{"formula": "trigonal Ge5Sn3", "sg": "P3m1", "case": "-3.6% [0001] uniaxial strain, lateral dimensions fixed", "xc": "PBE0", "remark": "doubtful: the step to a band edge, which was taken from another method's bands, may not hold here", "calculated energy band gap [eV]": 0.46}
{"formula": "orthorhombic Ta2O5", "sg": "Pbam", "observed": "Ta2O5 (phase not stated): band gap = 3.9 eV", "xc": "HSE06@PBE", "calculated energy band gap [eV]": 4.77}
{"formula": "ThCr2Si2-type Pd2SrSb2", "case": "under biaxial strain of +0.75% in the (001) plane", "observed": "unstrained Pd2SrSb2 (ThCr2Si2 type, I4/mmm): band gap = 0 eV (a metal, no gap)", "xc": "r²SCAN", "calculated energy band gap [eV]": 0.00}
{"formula": "LuBiAl2O6", "sg": "R3", "case": "-2.4% biaxial strain in the (0001) plane", "xc": "mBJ", "calculated energy band gap [eV]": 4.15}
{"formula": "hexagonal BaHCl", "sg": "P6_3/mmc", "case": "same cell size and shape as SrHCl", "xc": "GGA-PBE", "calculated energy band gap [eV]": 3.58}
{"formula": "Mo3WSSe7", "case": "2D form, biaxial in-plane strain ε = -2%", "xc": "HSE06@PBE", "calculated energy band gap [eV]": 2.10}
{"formula": "hexagonal BN", "case": "+3% [1-100] uniaxial strain, lateral dimensions fixed", "observed": "unstrained BN (hexagonal, P63/mmc): band gap = 6.4 eV (approximate)", "xc": "HSE", "calculated energy band gap [eV]": 4.63}
{"formula": "trigonal Sb2AlP2As", "sg": "P3m1", "xc": "r²SCAN", "calculated energy band gap [eV]": 0.16}